First-principles data

Calculations on In interstitial near the amorphous Al2O3/amorphous InGa3Zn2O8 interface (1.7 Å into amorphous InGa3Zn2O8 from interface 1, bonded to 5 O at charge +3 and to 3 O + 1 Zn at charge +1) with HSE06 (remark: one site in one model; includes a wider rearrangement of the stack; not converged with the cell's size; this method missed its lab check) yield a spacing of the (q/q−1) and (q+1/q) charge transition levels, U_eff = ε(q/q−1) − ε(q+1/q), at q = +2 of -1.24 eV.

With HISS, we obtain for an Al vacancy near the pseudomorphic Al0.5Ga0.5N/GaN(0001) interface (depth 1.6 Å in Al0.5Ga0.5N from interface 1, GaN Ga-face (0001) contacting Al0.5Ga0.5N, bonded to 4 N) (remark: one site in one model; a metastable level in HSE06; a broken-symmetry spin state; the same calculation in HSE06 missed its lab check) an E(+1/0) − EV, with EV of GaN of 1.42 eV.

With rev-vdW-DF2//r²SCAN+rVV10, we obtain for the reaction Hf* + 4 F* + 2 HCOOH(g) → Hf vacancy + HfF2(HCOO)2(g) + 2 HF(g) at a top Hf atom (originally bonded to 6 F; already out on the surface, 6.3 Å from its lattice site) on fluorinated (-111) facet of m-HfO2 carrying 18.3 F per square nanometre (1.31 nm² cell of a rebuilt version of the surface) (remark: r2SCAN+rVV10 missed its lab check on which materials etch; the surface has many rebuilt forms, and lower ones may exist; the surface is metastable, as it has a lower form) a net reaction energy per atom removed of 2.46 eV.

Calculations on the gas-phase TS for protolytic formation of SnClI3 from SnCl2I2 and HI with release of HCl (on the singlet surface) with ωB97X-D3(BJ) yield a H-Cl distance (forming bond) of 1.54 Å and a Mayer bond index for the forming H-Cl bond of 0.47.

Calculations on the oxygen–vacancy complex (O_As–V_As) in zinc-blende GaAs (total spin moment of 1 μB in the +1 charge state and 0 μB in the 0 charge state, with a metastable structure in the +1 charge state) with HISS (remark: one charge is never the lowest (negative U); such values missed their lab check) yield a relaxation energy in charge state 0, from the equilibrium geometry of charge state +1 of 0.44 eV.

With r²SCAN+rVV10, we obtain for the reaction O-H* + SiH2(NEt2)2 → O-SiH2(NEt2)* + HNEt2 (first ligand exchange) on monoclinic ZrO2(-111), hydroxylated with 2.3 nm⁻² terminal OH, 2.3 nm⁻² bridging OH and 2.3 nm⁻² H2O (A = 1.33 nm² per surface cell) (remark: not checked against measurements) an E_ads of the unreacted molecule (negative = bound) of -1.10 eV, a net reaction energy including product desorption, from separated reactants to separated products of -0.99 eV, an energy of reaction from isolated reactants to isolated products, at the best site identified of -1.33 eV, a reaction energy ΔE, separated reactants → adsorbed products (before desorption) of -1.43 eV and an energy cost of desorbing the gaseous product from the surface of 0.43 eV.

With optB88-vdW//rev-vdW-DF2, we obtain for the reaction SiH2Cl2* → SiH2Cl* + Cl* on Si-terminated C54-TiSi2(111) precovered with 1.7 C6H6 per nm² (1.82 nm² cell) (remark: the same calculation in rev-vdW-DF2 missed its lab check on clean surfaces' barriers; the saddle has no imaginary mode on a rigid slab) a reverse activation barrier from the separately adsorbed products of 0.50 eV and a transition-state energy referenced to the vapour-phase reactant of -0.59 eV.

With r²SCAN, we obtain for indium substituting for silicon near the interface of amorphous SiO2 on amorphous InGaZnO4, model 2 (4-coordinated site (all O) in amorphous SiO2, 3.0 Å away from interface 1) (remark: one site in one model; shallow levels aren't counted; a charge that is stable in HSE06 wasn't tried in r2SCAN) a Fermi-level-independent charge state in the band gap of amorphous InGaZnO4 of -1 e.

Calculations on crystalline InGaZnO4 (R3m) at a substitutional Sb doping level of 1.4×10²¹/cm³ (Ga-site fraction 11.1%) (non-SOC calculation, crystal with distinct Ga and Zn layers, ordered array of charge-neutral dopants, local symmetry Cs, undoped lattice constants from r2SCAN) with TASK on r²SCAN geometries (remark: not checked against measurements; another form is close in energy, and other methods may prefer it; the conduction band edge is ill-defined) yield a doping-induced energy shift of the bottom level of the split CB edge manifold of -1.146 eV, a spectral weight of the lowest level of the split conduction band edge of 51 %, a shift of the second-lowest split CBM level upon doping of 0.721 eV and a spectral weight of the first excited sublevel of the split conduction band minimum (CBM) of 48 %.

With rev-vdW-DF2, we obtain for SiH3N(CH3)2 adsorbed on (111)-oriented, Ni/Si-terminated NiSi after prior adsorption of 3.5 N(CH3)2 per nm² (in-plane cell area 1.16 nm²) (remark: an adsorbed state may be short-lived) a Bader charge on the adsorbate (net) of -0.01 e, a ΔΦ_ads of 0.08 eV and a wavenumber of the stiffest harmonic adsorbate mode of 2999 cm⁻¹.

Calculations on an O atom (bonded to 2 In and 2 Ga; 3.50 Å from the defect) at an O vacancy (charge +2; the missing O was bonded to 2 In and 2 Zn; nearest metals In at 2.0 Å, In at 2.2 Å, Zn at 2.6 Å, Zn at 2.9 Å and Zn at 3.1 Å) in amorphous In-Ga-Zn oxide (In:Ga:Zn = 3:1:1) with HSE06 on r²SCAN geometries (remark: such values missed their lab check; a learned potential made the glass; includes a lasting rearrangement of the glass; the sign means little, as η is near 1) yield a ¹⁷O C_Q of 1.98 MHz.

With PBEsol at r²SCAN's lattice, we obtain for a defect pair of a fluorine-on-carbon substitution and a vanadium-on-silicon substitution in 4H-SiC (4H polytype, charge state +3, point group Cs) a shortest F–Si bond length at the defect of 1.874 Å.

Calculations on O diffusion along the coherent interface of Cu(111) with two sheets of h-BN (1:1 supercell match, relative rotation 0°, with the strain (0.7% and 0.7%) applied to BN) with rev-vdW-DF2 (remark: the same calculation in r2SCAN missed its lab check; an idealized interface) yield an activation energy Q for diffusion parallel to [-101], incl. any defect formation of 0.60 eV, an activation energy Q for diffusion parallel to [1-21], incl. any defect formation of 0.60 eV, an activation energy difference relative to bulk diffusion, along the easiest direction of 0.09 eV and an activation energy in the easiest direction minus the bulk value, plus the segregation energy of -1.75 eV.

With rev-vdW-DF2, we obtain for CH3CH(CH3)NCH2 adsorbed on the Al-terminated NiAl(100) surface an adsorption zero-point energy difference, adsorbed minus free state of 0.02 eV, a Bader charge on the adsorbate (net) of -1.61 e, a ΔΦ upon adsorption (1 adsorbate per 1.0 nm²) of -0.52 eV and a wavenumber of the stiffest harmonic adsorbate mode of 3013 cm⁻¹.

With HSE06 ΔSCF on r²SCAN geometries, we obtain for an O atom (neighbours Ga at 1.80 Å (which has 4 O), Ga at 1.83 Å (4 O), Ga at 1.92 Å (5 O)) in Ga2O3 (amorphous) (non-defective cell, melt-quench realization 5) (remark: not checked against measurements; a learned potential made the glass) an O 1s BE shift vs. mean O BE of the defect-free film of 0.51 eV.

Calculations on the reaction Ru(tmm)(CO)3* → Ru(tmm)(CO)2* + CO* on Ru(10-15) precovered with 8.9 CO per nm² (1.69 nm² cell, tmm: trimethylenemethane) with harmonic transition-state theory on r²SCAN+rVV10//rev-vdW-DF2 (remark: the same calculation in rev-vdW-DF2 missed its lab check on clean surfaces' barriers; may be too fast, as any rise to the separated fragments isn't counted) yield a log10 of the probability of reaction per impinging gas molecule at 300 °C, provided the layer does not block it of 0.0.

With HSE06 ΔSCF on r²SCAN geometries, we obtain for an In atom (neighbours O at 2.07, 2.11, 2.16, 2.18, 2.24 and 2.24 Å; nearest metal Ga at 2.88 Å; 3.06 Å from the defect) at interstitial H (charge +1; as a hydroxyl; nearest metals Ga at 2.4 Å, Ga at 2.6 Å, Ga at 2.9 Å, Ga at 2.9 Å and In at 3.1 Å) in amorphous ternary oxide containing indium and gallium in a mole ratio of 1 to 5 (remark: not checked against measurements; a learned potential made the glass; includes a lasting rearrangement of the glass; without the cell's charged background, about 0.2 eV higher per unit of positive charge) an In 3d BE shift vs. mean In BE of the defect-free film of -0.33 eV.

Calculations on gaseous Rh(acac) (name: (acetylacetonato)rhodium) with CCSD(T)//ωB97X-D3(BJ) (remark: not checked against measurements; a ground state's spin is unsure) yield a first vertical ionization energy of 7.06 eV and a first adiabatic ionization energy of 6.93 eV.

Calculations on an O atom (bonded to 2 In and 2 Ga at 1.90 to 2.36 Å) in amorphous ternary oxide containing indium and gallium in a mole ratio of 1 to 2 (non-defective cell, melt-quench realization 6) with r²SCAN (remark: such values missed their lab check; a learned potential made the glass) yield a ¹⁷O C_Q of 2.01 MHz and an EFG asymmetry parameter η of 0.36.

Calculations on a Ga atom (bonded to 4 O at 1.82 to 2.00 Å) in amorphous In-Ga-Zn oxide (In:Ga:Zn = 1:3:2) (defect-free, quenched sample 6) with r²SCAN (remark: such values missed their lab check; a learned potential made the glass) yield a ⁷¹Ga NMR quadrupolar coupling parameter C_Q of 26.2 MHz and an EFG asymmetry parameter η of 0.46.

Calculations on Cr on Mo's site beside an adatom of H in free-standing monolayer 2H-MoSe2 with HSE06 (remark: the same atoms are lower as another defect; may be a broken-symmetry spin state; such sites, shapes and spins missed their lab check) yield a total spin magnetization for charge state +1 of 0.0 Bohr magnetons, a total spin magnetization for charge state 0 of 1 Bohr magnetons, a total spin magnetization for charge state -1 of 2 Bohr magnetons and a total spin magnetization for charge state -2 of 3 Bohr magnetons.

Calculations on the band of the wag of NH2 bonded to Ru and Si (mixed with the twist of NH2 bonded to Ru and Si; one mode per cell) at the reacting site after the step Ru(chd)(CO)3 → Ru(chd)(CO)2* + CO (chd = 1,3-cyclohexadiene) on β-phase Si3N4 (0001) surface with areal densities of 6.0 NH2/nm² and 6.0 NH/nm² (in-plane cell area of 1.5 nm²) with rev-vdW-DF2 (remark: not checked against measurements; the product may have lower forms) yield a per-cell infrared absorption intensity for light polarized normal to the surface of 51 km/mol.

Calculations on the reaction Si-O + NH3 → Si-NH2 + H-O of one molecule with one Si-O bond in amorphous phase of HfSiO4 (one site chosen for a low-lying TS, bond length 1.59 Å, attacked Si neighbors: 4 O, leaving O neighbors: 1 Si + 1 Hf, Si–O–Hf angle: 117°) with PBE0-D3(BJ) on r²SCAN+rVV10 geometries (remark: the same calculation in r2SCAN+rVV10 missed its lab check on reaction energies; a learned potential made the glass; other bonds change too; the search is unsure in glasses with a metal; the attacked bond doesn't fully break) yield a product-state energy with the free molecule plus empty glass as the zero of energy (negative = more stable) of -0.33 eV.

With HSE06-D3//r²SCAN+rVV10, we obtain for aniline adsorbed on zinc-blende ZnS(110), with one H2S for each top Zn, a third of them split into SH and H (non-dissociative adsorption, θ = 0.82 nm⁻²) (remark: not checked against measurements; at best metastable, as a reacted form is lower in r2SCAN+rVV10) an E_slab+ads − E_slab − E_ads,free of -0.70 eV.